At the r2SCAN+SOC level, tellurobismuthite (Bi2Te3) (remark: The undoped crystal's own electrons and holes change the coefficient by 10 μV/K or more up to 10¹⁹ per cm³ at 300 K, up to 10²⁰ at 600 K and up to 10²⁰ at 900 K, and the second set's often at heavier doping and lower temperature too. Those values hang on the gap, and on giving electrons and holes the same relaxation time. r2SCAN usually makes a gap too narrow. HSE06 gives these bands a gap of 0.09 eV) shows an intrinsic S at 900 K of 13 μV K⁻¹.
According to r2SCAN+U, EuAg2 in Imma has a Θ_CW of 3.7 K.
At the DFT-r2SCAN level, tetragonal cerium silicide (Ce3Si2) in P4/mbm shows a convex hull distance ΔE_hull of 17 meV atom⁻¹.
At the r2SCAN with HSE06 band edges level, interstitial O in Ca6SnO8 in Fm-3m (in the growth that favours it most) shows a formation energy (charge +2, Fermi level at VBM) of 0.41 eV.
At the DFT-r2SCAN level, CuMgP4O12 in C2/c (at 300 K) shows a percentage share of four-phonon interactions in the scattering of heat-conducting phonons of 18 and a wave-like tunneling share of κ_L in percent of 20.
According to r2SCAN+rVV10, 197Au Mössbauer spectroscopy of orthorhombic bismuth gold oxide (BiAuO3) in Pnma has a ΔE_Q(Au) of -2.03 mm/s, an electric field gradient V_zz at Au of -18.1 ×10²¹ V/m² and an electric field gradient asymmetry η at the gold nucleus of 0.61.
At the DFT-r2SCAN level, Y2Mo3O12 in Pba2 (at 300 K) shows a κ_L along a in a single 100 nm grain of 1.0 W/m-K, a lattice thermal conductivity along the b axis within a single 100 nm grain of 1.1 W/m-K and a c-axis κ_ph within one 100 nm crystallite of 0.96 W/m-K.
According to DFT-r2SCAN, hexagonal Mo-Pd-Pt compound MoPd3Pt3 in P63/m has an electric field gradient V_zz at Pt of -3.65 ×10²¹ V/m² and an electric field gradient asymmetry η at the platinum nucleus of 0.45.
According to DFT-r2SCAN, monoclinic titanium telluride (Ti3Te4) in C2/m has a magnetic moment of 0.6 μ_B/atom.
At the DFT-r2SCAN level, hexagonal platinum gallium antimonide (Pt2GaSb) in P-6m2 shows an electric field gradient V_zz at Pt of -18.0 ×10²¹ V/m² and an electric field gradient asymmetry η at the platinum nucleus of 0.00.
According to r2SCAN+SOC, tetragonal lanthanum cobalt platinum arsenide (La2CoPt3As4) in P-4m2 has a MAE/V of -0.051 MJ/m³ and a magnetic anisotropy energy (MAE) of -0.061 meV per magnetic atom.
According to r2SCAN+rVV10, C4H14Cl4HgN2 in P21/c has an electric field gradient V_zz at Hg of -26.9 ×10²¹ V/m² and an electric field gradient asymmetry η at the mercury nucleus of 0.18.